Calculated properties

| formula | symmetry | system | functional | remark | ²⁹Si principal hyperfine coupling constant (smallest in magnitude) [MHz] | ²⁹Si hyperfine parameter A_2 (principal values ordered by magnitude) [MHz] | ²⁹Si principal hyperfine coupling constant of largest magnitude [MHz] |
|---|---|---|---|---|---|---|---|
| 4H-SiC | P63mc | Cl on C's site next to Ti on Si's site, 4H polytype, charge +1, spin 1, on the quasi-cubic site of C and the quasi-cubic site of Si, about Cs symmetry, nucleus: Si with 4 C at 1.88 to 1.90 Å, 5.68 Å from the atom with the most spin | hybrid DFT (HSE06) | the ground state is unsure; the isotropic part lacks core polarization | -40.7 | -40.8 | -43.9 |
| Si | - | indium–chromium complex (In(Si)–Crᵢ), charge 0, spin 5/2, about C3v symmetry, nucleus: Si with 4 Si at 2.35 to 2.42 Å and 1 Cr at 2.74 Å, 2.74 Å from the atom with the most spin, mean of 3 alike | hybrid DFT (HSE06) | the isotropic part lacks core polarization | 0.08 | 4.05 | 4.51 |
| β-Si3N4 | P63/m | Hg on Si's site, charge 0, spin 1, about Cs symmetry, nucleus: Si with 4 N at 1.71 to 1.73 Å, 1.73 Å from the atom with the most spin | hybrid DFT (HSE06) | the isotropic part lacks core polarization | 13.5 | 13.6 | 14.0 |
| N₂OSi₂ | Cmc2₁ | aluminum–boron complex (Al(Si)–B(Si)), charge -1, spin 1/2, about C1 symmetry, nucleus: Si with 1 O at 1.61 Å and 3 N at 1.74 Å, 4.0 Å from the atom with the most spin | hybrid DFT (HSE06) | the isotropic part lacks core polarization | -3.98 | -4.09 | -6.86 |
| HfSiO4 | I41/amd | Co on Hf's site, charge -3, spin 1, about C2v symmetry, nucleus: Si with 4 O at 1.59 to 1.64 Å, 3.77 Å from the atom with the most spin, mean of 2 alike | hybrid DFT (HSE06) | the isotropic part lacks core polarization | -0.40 | -0.60 | -1.48 |
| zinc-blende Si₀.₅Ge₀.₅ | - | cobalt-for-silicon substitution, an ordered alloy, charge -1, spin 1, about Cs symmetry, nucleus: Si with 4 Ge at 2.39 to 2.41 Å, 3.93 Å from the atom with the most spin, mean of 4 alike | hybrid DFT (HSE06) | the isotropic part lacks core polarization | -8.17 | -8.53 | -11.5 |
| o-HfO₂ | Pca2₁ | nitrogen–silicon complex (N(O)–Si(Hf)), charge 0, spin 1/2, on the O site with 3 Hf at a mean 2.10 Å, about C1 symmetry, nucleus: Si with 4 O at 1.69 to 1.97 Å and 1 N at 1.83 Å, part of the defect, 1.83 Å from the atom with the most spin | hybrid DFT (HSE06) | this charge is never the stable one; the electron may be partly the host's own; the isotropic part lacks core polarization | 39.8 | 41.3 | 43.0 |
| α-quartz O₂Si | - | gallium–magnesium complex (Ga(Si)–Mg(Si)), charge 0, spin 1/2, about C1 symmetry, nucleus: Si with 4 O at 1.58 to 1.72 Å, 2.42 Å from the atom with the most spin | hybrid DFT (HSE06) | the isotropic part lacks core polarization | 10.9 | 12.4 | 13.3 |
| h-BN | - | silicon–silicon complex (Si(B)–Si(B)), at the measured lattice, charge +1, spin 1/2, about C1 symmetry, nucleus: Si with 4 N at 1.65 to 1.93 Å, part of the defect, 2.81 Å from the atom with the most spin | hybrid DFT (HSE06) | the isotropic part lacks core polarization | 1.23 | 3.09 | 3.84 |